DFT results

formula  case  method  remark  (+4/+3) charge transition level above the VBM of amorphous In2O3 [eV]
near-interfacial V_O defect with one N atom added, a-HfO2 on a-In2O3  5.4 angstroms inside the HfO2 (amorphous) from interface 1  r2SCAN meta-GGA  one site in one model; a metastable level in HSE06; the defect moves or rebonds away from this site; includes a wider rearrangement of the stack; an unsure charge correction; the same calculation in HSE06 missed its lab check  0.76